First-principles data

monoclinic magnesium metagermanate(100) slab in C2/m, t_film = 18.5 Å | MACE-MPA-0+D3(BJ) (machine-learned potential) | surface energy: 0.6 J/m²
rhombohedral yttrium orthoaluminate(11-20) slab in R-3c, t_film = 8.0 Å | DFT-PBE | surface energy: 1.2 J/m²
hR3-calcium disilicide(10-11) slab, t_film = 19.4 Å | DFT-PBE (remark: doubtful: it includes the strain energy of another functional's geometry) | surface energy: 0.9 J/m²
hexagonal CaGa2(10-10) slab in P6_3/mmc, t_film = 11.7 Å | DFT (LDA) (remark: doubtful: the cells may differ in a second way, such as a distortion that only some of them made, so their differences needn't come from the stated change) | surface energy: 1.5 J/m²
tetragonal As2LaRh2(100) slab in P4/nmm, t_film = 6.5 Å | DFT-r2SCAN (remark: doubtful: it includes the strain energy of another functional's geometry) | surface energy: 1.1 J/m²
hexagonal HfPSbTi(11-20) slab in P6_3mc, t_film = 5.6 Å | PET-OMat-S (machine-learned potential) | surface energy: 1.4 J/m²
hexagonal C2WZr(11-20) slab in P-6m2, t_film = 4.6 Å | PET-OMat-S (machine-learned potential) | surface energy: 2.9 J/m²
gamma-lithium metaborate(110) slab, t_film = 8.9 Å | PBEsol+D3 (remark: doubtful: it includes the strain energy of another functional's geometry) | surface energy: 1.4 J/m²
monoclinic As2GaIn(010) slab in Cm, t_film = 10.4 Å | DFT-PBEsol | surface energy: 0.6 J/m²
sodium chloride(110) slab, t_film = 4.0 Å | DFT-PBEsol | surface energy: 0.3 J/m²; vs observed: NaCl (Fm-3m): surface energy = 0.3 J/m² (experimental)
tetragonal Mg3O4Zn(110) slab in P4/mmm, t_film = 8.5 Å | DFT-PBEsol | surface energy: 0.9 J/m²
antifluorite sodium oxide(111) slab, t_film = 12.8 Å | DFT-PBEsol | surface energy: 0.4 J/m²
monoclinic Pb5S4Se(100) slab in C2/m, t_film = 12.3 Å | DFT-PBE | surface energy: 0.4 J/m²
monoclinic GeNiPtSi(010) slab in P2_1/m, t_film = 3.5 Å | PET-OMat-S (machine-learned potential) | surface energy: 1.0 J/m²
Hf4ZrC5 in C2/m, (100) surface, 18.9 Å film | DFT-PBE (remark: doubtful: it includes the strain energy of another functional's geometry) | surface energy: 4.1 J/m²
hexagonal HfN2Zr(11-20) slab in P-6m2, t_film = 7.9 Å | DFT-PBEsol | surface energy: 2.8 J/m²
monoclinic Ge3S2SeSn3Te3(010) slab in Cm, t_film = 18.6 Å | PET-OMAD-S (machine-learned potential) | surface energy: 0.4 J/m²
orthorhombic S4SnTi(110) slab in Imma, t_film = 7.5 Å | MACE-MPA-0 (machine-learned potential) | surface energy: 0.3 J/m²
Al4GeO8 in C2/m, (001) surface, 22.7 Å film | MACE-MPA-0+D3(BJ) (machine-learned potential) | surface energy: 1.6 J/m²
orthorhombic Ge2PdPt(010) slab in Pmc2_1, t_film = 6.1 Å | DFT-PBEsol | surface energy: 1.8 J/m²
hexagonal close-packed nickel(0001) slab, t_film = 8.0 Å | DFT-r2SCAN (remark: doubtful: it includes the strain energy of another functional's geometry) | surface energy: 2.0 J/m²; vs observed: Ni (Fm-3m): mean surface energy = 2.28 J/m² (crystal-vapor)
ZrSi2-type hafnium disilicide(001) slab, t_film = 7.3 Å | PET-OMat-S (machine-learned potential) | surface energy: 1.5 J/m²
tetragonal GeMoSi(110) slab in I4mm, t_film = 11.5 Å | DFT-PBEsol | surface energy: 2.2 J/m²
Pb5Se4Te in C2/m, (110) surface, 8.2 Å film | PET-OMat-S (machine-learned potential) | surface energy: 0.3 J/m²
tetragonal AlMn3Zn2(110) slab in P4/mmm, t_film = 5.8 Å | AM05 (remark: doubtful: it includes the strain energy of another functional's geometry) | surface energy: 2.3 J/m²
wurtzite cadmium selenide(10-10) slab, t_film = 18.7 Å | PBE+D4 | surface energy: 0.4 J/m²
orthorhombic barium chloride(001) slab in Pnma, t_film = 9.4 Å | DFT-r2SCAN | surface energy: 0.3 J/m²
orthorhombic lanthanum tantalate(010) slab, t_film = 15.0 Å | MACE-MPA-0+D3(BJ) (machine-learned potential) | surface energy: 1.0 J/m²
rhombohedral Sb in R-3m, (0001) surface, 3.7 Å film | DFT (LDA) | surface energy: 0.4 J/m²
greenockite (cadmium sulfide), (10-10) facet, t_film = 7.1 Å | MACE-MPA-0 (machine-learned potential) | surface energy: 0.3 J/m²
trigonal BiBrHgZn(11-20) slab in P3m1, t_film = 7.0 Å | DFT-PBEsol (remark: doubtful: it includes the strain energy of another functional's geometry) | surface energy: 0.2 J/m²
monoclinic GePt2Si(010) slab in P2_1/m, t_film = 5.5 Å | DFT-PBE (remark: doubtful: it includes the strain energy of another functional's geometry) | surface energy: 1.3 J/m²